Simulation summary

compound  symmetry  case  method  remark  result
reaction Ru(acac)2(CO)2* → Ru(acac)2(CO)* + CO* on Ru(0001) precovered with 4.4 C2H5 per nm²  -  1.59 nm² cell, acac: acetylacetonate  RPBE//rev-vdW-DF2  the layer rearranges into a higher form than its reference, and a lower one may exist; the search may have missed a lower arrangement of the layer; any barrier to entering the layer is left out  apparent activation energy relative to the gas-phase reactant 3.83 eV
aqueous cleavage of the Sn-O bond of Sn(OH)3-OSn(OH)2CH3 (a cluster model of a tin-oxo resist) by F⁻  -  pathway with the entering group first bound to the metal, at 1 M etchant with 3 more explicit waters  LC-ωPBE-D3(BJ)/SMD//B3LYP-D4  this method missed its lab check; the metal has fewer neighbors than in many solids, so may react far more easily than its film; the metal may hold too few waters; ωB97M-V's barriers on metals are below measured ones; forms with a further bridge, which can be much lower, were left out  Gibbs free energy barrier at 25 °C (largest rise from the reactants or any preceding minimum) 42.3 kJ/mol; log10 of the pseudo-first-order Eyring rate constant per bond in s⁻¹ at 25 °C and 1 mol/L etchant 5.4
Cp adlayer on Al-terminated Ni₂Al₃(101̄1)  -  in-plane cell area 1.93 nm²  r2SCAN+rVV10//rev-vdW-DF2  not checked against measurements  E_f per adsorbate at 0.5 nm⁻² (average, referenced to CH₄(g) and H₂(g)) 5.03 eV; E_f per adsorbate at 1.0 nm⁻² (average, referenced to CH₄(g) and H₂(g)) 5.12 eV; E_f per adsorbate at 1.6 nm⁻² (average, referenced to CH₄(g) and H₂(g)) 5.21 eV; E_f per adsorbate at 2.1 nm⁻² (average, referenced to CH₄(g) and H₂(g)) 5.24 eV; E_f per adsorbate at 2.6 nm⁻² (average, referenced to CH₄(g) and H₂(g)) 5.36 eV; E_f per adsorbate at 3.1 nm⁻² (average, referenced to CH₄(g) and H₂(g)) 5.46 eV
Ge dangling bond with mixed back-bonding (two Si, one Ge) near SiO₂-covered relaxed Si₀.₂₅Ge₀.₇₅(001)  -  1.4 Å into the Si0.25Ge0.75 from interface 1, total charge 0, reaction: Ge• + NH3 → Ge-NH2 + H  r²SCAN  one path at one site in one model; the released atom ends up bonded, not free; an end point may not be fully relaxed; the path dips below its start; the products have a lower arrangement; not checked against measurements  reaction energy (negative = exothermic) 0.83 eV
cubic ordered Mg₀.₁₂₅Zn₀.₈₇₅Se  F4̄3m  silicon interstitial (Siᵢ), alloy with ordered site occupancies  DD-RSH-CAM  a lower state may be missing; this method missed its lab check  (0/2+) CTL above the VBM 1.99 eV; (0/2+) CTL below the CBM 1.21 eV
the aqueous conversion of [Hf(C7H4O3)(OH)2(H2O)3] (distorted capped trigonal prismatic, singlet, ligand bound by 1 carboxyl O and 1 phenolic O) to [Hf(C7H5O3)(OH)3(H2O)] (octahedral, singlet, ligand bound by 2 carboxyl O, protonated at phenolic O)  -  balanced by liquid water; ligand, in any protonation state: salicylate  LC-ωPBE-D3(BJ)/SMD//B3LYP-D4 with no outer waters  not checked against measurements  standard ΔG at 25 °C -4.6 kJ/mol
gas-phase proton-transfer reaction Si(OCH₃)₂(OH)₂ + H₂O → Si(OCH₃)(OH)₃ + CH₃OH  -  -  transition-state theory with Eckart tunneling on r2SCAN-D4//ωB97X-D3(BJ)  the same calculation in ωB97M-V missed its lab check on rates  log₁₀[k_∞(100 °C)/(cm³ molec⁻¹ s⁻¹)] -24.6; log₁₀[k_∞(200 °C)/(cm³ molec⁻¹ s⁻¹)] -22.6; log₁₀[k_∞(300 °C)/(cm³ molec⁻¹ s⁻¹)] -21.2; log₁₀[k_∞(400 °C)/(cm³ molec⁻¹ s⁻¹)] -20.2
reaction HF* → F* + H* on Ru/Si-terminated CsCl-type RuSi(110) precovered with 14.4 F per nm²  -  in-plane cell area 0.97 nm²  rev-vdW-DF2  this method missed its lab check on clean surfaces' barriers; the layer has a lower arrangement that the search missed; the surface itself rearranges; counts from the reactant's rearranged layer; the search may have missed a lower arrangement of the layer; may include a further rebuilding of the surface; the layer is metastable; it binds differently on the clean surface  TS energy shift, covered minus clean surface, gas-referenced 0.80 eV
ferroelectric orthorhombic (Pca2_1) ZrO₂ with 1.56% uncompensated oxygen vacancies (per O site)  -  Zr₃₂O₆₃ cell, energetically most favorable orientation of this phase when held to the polar phase's (001) plane at +2% equibiaxial strain  DFT-LDA  not checked against measurements  min(a_pc, b_pc, c_pc) 4.942 Å; intermediate pseudocubic lattice constant 5.117 Å; longest pseudocubic lattice parameter 5.317 Å
amorphous In-Ga-Zn oxide (In:Ga:Zn = 3:2:1)  -  O atom (bonded to 3 In and 1 Ga; 3.30 Å from the defect) at an O vacancy (charge 0; the missing O was bonded to 1 Ga and 3 Zn; nearest metals Zn at 1.6 Å, Ga at 1.7 Å, Zn at 2.3 Å, Zn at 2.5 Å and In at 3.2 Å)  r²SCAN  not checked against measurements; a learned potential made the glass; with the core hole its sign may differ  initial-state O 1s core-level binding energy shift relative to the O average in the defect-free film -0.01 eV; O 1s binding energy shift in the initial-state approximation, relative to the same atom without the defect -0.31 eV
amorphous oxide of Ga and Zn in the atomic ratio 1:2  -  Zn atom (bonded to 4 O; 3.50 Å from the defect) at interstitial H (charge -1; as H on metal; nearest metals Zn at 1.6 Å, Zn at 1.7 Å, Zn at 2.0 Å, Zn at 2.7 Å and Zn at 3.4 Å)  HSE06 on r2SCAN geometries  such values missed their lab check; a learned potential made the glass; usually not the lowest form at this charge; the sign means little, as η is near 1  zinc-67 quadrupolar coupling C_Q -32.9 MHz
sapphire (Al₂O₃)  -  ruthenium on the aluminum site (RuAl), charge 0, spin 1/2, about C3 symmetry, nucleus: O with 4 Al at 1.84 to 1.98 Å, 3.84 Å from the atom with the most spin, mean of 3 alike  DD-PBE0 on HSE06 geometries  -  isotropic hyperfine parameter a for ¹⁷O -1.19 MHz; uniaxial hyperfine constant b of the oxygen-17 nucleus (A∥ = a + 2b) -0.39 MHz; ¹⁷O quadrupole coupling constant 2.29 MHz; atomic spin population (Voronoi partitioning) 0.001 electrons
bilayer of BiTeCl (Te-Bi-Cl from the bottom) on BiTeCl (Cl-Bi-Te from the bottom) in AcB CaB stacking  -  sites labeled bottom to top, uppercase for anions and lowercase for cations  optB86b-vdW  not checked against measurements  electrostatic potential step Δφ across the slab (vacuum above minus below) -42.2 mV; interlayer C-mode frequency (rigid-layer approximation) 14.4 cm-1; interlayer breathing mode frequency in the rigid-layer approximation 24.2 cm-1; ΔV (electrostatic potential averaged over atomic sites, top layer − bottom layer) -44.3 mV
bare Ge(100), with buckled dimers (p(2×2))  -  Ta atom (in C8H24N4Ta; bonded to 4 N, and to Ge of the surface) of reacted Ta(NMe2)5 (split into C8H24N4Ta (on Ge) and C2H6N (on Ge)), coverage 0.78 per nm²  r2SCAN ΔSCF on r2SCAN+rVV10 geometries  not checked against measurements; other products may be lower; less sure, as electrons probably drifted into a level that the hole pulls down; less sure for a transition metal in a compound  core-level Ta 4f7/2 binding-energy shift relative to Ta bonded to 5 N in gaseous Ta(NMe2)5 0.02 eV; final-state (screening) part of the Ta 4f7/2 shift (relative to Ta bonded to 5 N in gaseous Ta(NMe2)5) -1.63 eV
interstitial O near the interface of amorphous HfO2 on amorphous InGa3Zn2O8  -  0.1 Å into the amorphous HfO2 from interface 2, bonded to 1 In + 2 O at charge +2, bonded to 2 Ga + 1 In + 1 Zn at charge -2  HSE  one site in one model; the glass itself may hold the carrier; the defect moves or rebonds away from this site; this method missed its lab check  (0/-2) charge transition level above the a-InGa₃Zn₂O₈ VBM 2.24 eV; E_c − E(0/-2), amorphous InGa₃Zn₂O₈ 0.62 eV; (0/-2) charge transition level above the a-HfO₂ VBM 2.10 eV; E_c − E(0/-2), amorphous HfO₂ 3.45 eV
SiC  P63mc  S on C's site at the C core of the Frank partial of vacancy type, 4H polytype, Burgers vector 1/4[0001], line along ⟨11-20⟩, fault plane (0001), lowest core structure found, one defect per 12.3 Å of line  HSE06 on r2SCAN geometries  the same calculation in r2SCAN missed its lab check in Si  segregation energy to the dislocation with E_F at VBM + 0.74 eV, sign chosen so that positive means attraction 1.25 eV; segregation energy to the dislocation with E_F at VBM + 2.27 eV, sign chosen so that positive means attraction 2.57 eV